Pb2TeS (P4/mmm) by MACE-MPA-0 (machine-learned potential) (remark: doubtful: the cell and its end members may not have kept one structure) -> energy of mixing from PbS and PbTe in the Fm-3m structure 79.63 meV/atom